DFT (r2SCAN) gives Pb2Cd3STe4 (R3m) (remark: without LO-TO splitting) an ω_max(Γ) of 246 cm-1.
hybrid DFT (HSE06) predicts that CdAl3N (Pm-3m) has a ΔEf of 0.19 eV per atom.